GeSiO4 (Cmmm), +3% uniaxial strain along [010] by PET-MAD-S 1.6 (machine-learned potential) => elastic strain energy 11.12 meV/atom, uniaxial stress σ (positive in tension) 13.16 GPa
Pt3NiGeSi3 (Pm), uniaxial [001] strain of +1% by PET-OMat-S (machine-learned potential) => elastic strain energy 0.761 meV/atom, uniaxial stress σ (positive in tension) 1.551 GPa